DFT results

With r²SCAN, we obtain for hexagonal Cs5GeP3 (P-62m) an enthalpy of formation of -0.4 eV atom⁻¹.
With r²SCAN+rVV10, we obtain for tetragonal rubidium bisulfide (P4/nmm) an enthalpy of formation of -0.9 eV atom⁻¹. When RbHS (R-3m) is measured, the formation enthalpy is -268.2 kJ/mol, or -0.9266 eV/atom (298 K).
With r²SCAN+rVV10, we obtain for cubic CaY3 (Pm-3m) an enthalpy of formation of 0.1 eV atom⁻¹.
With r²SCAN, we obtain for CeFe4As12 (Im-3) an enthalpy of formation of -0.3 eV atom⁻¹.
Calculations on Ba2(O2)F2 (C2/m) with BEEF-vdW yield an enthalpy of formation of -3.0 eV atom⁻¹.
Calculations on tetragonal CsAuH3 (P42/mnm) with r²SCAN+rVV10 yield an enthalpy of formation of -0.3 eV atom⁻¹.
Calculations on trigonal SrInAsO (P3m1) with r²SCAN yield an enthalpy of formation of -1.7 eV atom⁻¹.
Calculations on TlTaOI4 (C2) with r²SCAN+rVV10 yield an enthalpy of formation of -1.1 eV atom⁻¹.